Q: What does HSE06 ΔSCF on r2SCAN+rVV10 geometries give for an O atom (in Cl2OW; bonded to W) of reacted WOCl4 (split into Cl2OW (on Al and O) and 2 × Cl (on Al)) on clean α-Al2O3(0001) (adsorbate coverage of 0.73 per nm²) (remark: not checked against measurements; other products may be lower; less sure, as electrons probably drifted into a level that the hole pulls down)?
A: The O 1s BE shift (reference: O attached to W in WOCl4 vapor) is -2.14 eV.

Task: estimate the r2SCAN on HSE06 geometries result for the (Y_Zr–La_Zr) defect complex in monoclinic ZrO2 (space group No. 14) (charge -1, spin 1/2, about C1 symmetry, nucleus: O with 1 Zr at 2.08 Å, 1 O at 2.14 Å, 1 Y at 2.17 Å and 1 La at 2.31 Å, with the most spin) (remark: this charge is never the stable one; in a test radical the isotropic part was over 25% off the all-electron value).
Answer: isotropic ¹⁷O hyperfine constant A_iso -78.5 MHz and anisotropic part b of the ¹⁷O hyperfine interaction (A∥ = a_iso + 2b) -82.5 MHz

Q: What does DFT (r2SCAN) give for the (V_O–Al_Ti) defect complex in rutile (TiO2) (defect charge of +1)?
A: The mean Bader charge per atom for 4 O atoms lying 2.0 Å from the defect center is -1.31 e, the Bader charge of one O atom 2.9 Å from the defect center is -1.30 e, the mean Bader charge per atom for 2 Ti atoms lying 3.0 Å from the defect center is 2.35 e, the mean Bader charge per atom for 2 Ti atoms lying 3.1 Å from the defect center is 2.27 e, the Bader charge of one O atom 3.2 Å from the defect center is -1.17 e and the mean Bader charge per atom for 4 O atoms lying 3.4 Å from the defect center is -1.18 e.

Task: estimate the DFT (r2SCAN) result for an O atom (bonded to 3 Ga; 1.64 Å from the defect) at an O vacancy (charge +2; the missing O was bonded to 3 Ga; nearest metals Ga at 1.6 Å, Ga at 2.1 Å, Ga at 2.2 Å, Ga at 3.1 Å and Ga at 3.3 Å) in amorphous Ga2O3 (remark: such values missed their lab check; a learned potential made the glass; includes a lasting rearrangement of the glass).
Answer: ¹⁷O quadrupolar coupling constant C_Q 4.26 MHz and asymmetry parameter of the nuclear quadrupole interaction 0.26

Q: What does DFT (r2SCAN) give for Rh (space group Fm-3m) (under a constant hydrostatic pressure of 4 GPa, in tension along [111], other stresses relaxed, stress and strain counted from the hydrostatic state) (remark: run without spin, though a magnetic state lies lower at the highest stress; past the first instability in r2SCAN)?
A: The ΔV/V0 at 25% tensile strain is 16.8 % and the ΔV/V0 at 27.5% tensile strain is 18.5 %.

Task: estimate the r2SCAN on HSE06 geometries result for S on C's site next to interstitial C in 4H-SiC (space group P63mc) (4H polytype, charge +1, spin 1/2, on the hexagonal site of C, about C1 symmetry, nucleus: C with 4 Si at 1.86 to 1.89 Å, 2.69 Å from the atom with the most spin) (remark: in a test radical the isotropic part was over 25% off the all-electron value).
Answer: ¹³C Fermi contact term a 27.0 MHz and ¹³C anisotropic hyperfine parameter b (A∥ = a + 2b) 3.14 MHz

Task: estimate the r2SCAN ΔSCF result for an O atom (bonded to 1 Al at 2.06 Å and 3 Hf at 2.08 to 2.23 Å; bonded to the added Al; 4.4 Å into the monoclinic HfO2(010) from the electrode's outer plane) at Al on Hf's site (3.3 Å into the monoclinic HfO2(010) from the electrode's outer plane) in a stack of monoclinic HfO2(010) between Mo(110) electrodes with 5.6 more O per nm² (remark: atoms' shifts narrowly missed their lab check; one small model of the interface; atoms move off their sites).
Answer: defect-induced shift in the O 1s binding energy of the same atom -0.19 eV

Task: estimate the DD-r2SCAN result for the point defect Ni_B in zincblende BN (net magnetization 3 μB (q = 0), 2 μB (q = -1)) (remark: such values missed their lab check).
Answer: emission bandwidth at 0 K for electron capture by a center of charge 0 0.53 eV and emission linewidth at 0 K for hole capture by the -1 charge state 0.51 eV

Q: What does DD-PBE0 on HSE06 geometries give for the (Zn_Sn–Sb_Sn) defect complex in rutile SnO2 (space group No. 136) (charge +1, spin 1, about C1 symmetry, nucleus: Sn with 6 O at 2.03 to 2.08 Å, 4.68 Å from the atom with the most spin)?
A: The net unpaired spin inside the atomic Voronoi polyhedron is -0.001 electrons.

Task: estimate the PBE0-D3(BJ)/SMD//B3LYP-D4 result for the aqueous oxidation of the Ge-H bond of GeH2(GeH3)-H (a cluster model of germanium) by H2O2 with F⁻ (3 extra waters included explicitly, relative to the preassociated etchant at 1 M, single-step oxidation path) (remark: this method missed its lab check; B3LYP-D4 and ωB97M-V disagree, so the saddle may be misplaced; ωB97M-V's barriers for Ge and SiGe are far above those from measured etch rates).
Answer: overall free-energy barrier ΔG‡ (25 °C, largest climb from the reactants or any earlier minimum) 134.7 kJ mol⁻¹ and log10 of the Eyring rate constant per bond (s⁻¹) at 25 °C and 1 M preassociated etchant -10.8

Q: What does HSE06-D3(BJ)//r2SCAN+rVV10 give for the reaction O-H* + BH3 → O-BH2* + H2 (first ligand exchange) on SiO2(101) (α-cristobalite, 4.9 single silanols/nm²) (simulation cell of area 1.63 nm²) (remark: r2SCAN+rVV10 missed its lab check on barriers)?
A: The activation energy from the adsorbed state is 0.94 eV, the E(TS) − E(separated reactants) is -0.02 eV and the backward activation energy from the adsorbed product complex is 1.37 eV.

Task: estimate the r2SCAN+rVV10//rev-vdW-DF2 result for adsorbed Mo(PF3)5 on the Mo–Si-terminated t-MoSi2(110) surface (t = tetragonal) (remark: the same calculation in rev-vdW-DF2 missed its lab check).
Answer: formation energy relative to Mo(s), HF(g), PH3(g) and H2(g) -11.70 eV

Task: estimate the r2SCAN+rVV10 result for a wurtzite Ga0.67Sc0.33N(0001) film sandwiched between N-terminated ZrN(111) electrodes under short-circuit conditions (8 cation layers thick, ordered alloy with zigzag minority-cation chains, rock-salt ZrN strained to match the film, abrupt single-domain model, interface with the polarization pointing away from it) (remark: not checked against measurements; an electrode reconstructed).
Answer: areal density of Sc(film)–Zr(electrode) contacts 7.0 per nm², min. contact length (film Sc to electrode Zr) 3.42 angstrom and mean contact distance d(Sc_film–Zr_electrode) 3.42 angstrom

Task: estimate the DFT (r2SCAN) result for Ru_i diffusion in NiSi2 (space group No. 225).
Answer: Bader atomic charge of ruthenium in the transition-state configuration -1.12 e, magnetic moment of Ru at the transition state 0 μ_B, transition-state relaxation volume 16.5 Å^3, minimum Ru-Si distance at the transition state 2.23 angstrom and minimum Ru-Ni distance at the transition state 2.47 angstrom

Task: estimate the ωB97X-D3(BJ) result for the gas-phase abstraction Ru(acac)2(CO)2 + CH3 → Ru(CH3C(O)CHC(CH2)O)(acac)(CO)2 + CH4 (acac: acetylacetonate).
Answer: reacting C-H bond length in reactant 1 1.10 angstrom, Mayer bond order (MBO) of the reactive C–H bond in the first reactant 0.96, Hirshfeld stockholder charge of the first reactant's ruthenium atom 0.45 e and Hirshfeld (stockholder) charge on the carbon atom at the site of reaction in the first reactant -0.11 e

Task: estimate the DD-r2SCAN result for a vanadium dopant on a Si site in sinoite (Si2N2O) (most favourable atomic arrangement for each defect charge) (remark: not checked against measurements).
Answer: lowest diagonal component of the elastic dipole tensor in its principal axes, for charge state +1 and a Fermi level at the valence band edge (positive if it swells the crystal) 0.5 eV, second-largest principal value of the elastic dipole tensor Pij at q = +1 with the Fermi level at the valence band edge (positive sign for expansion) 2.1 eV and maximum principal elastic dipole, charge +1, EF − E_VBM = 0 (positive for expansion) 2.9 eV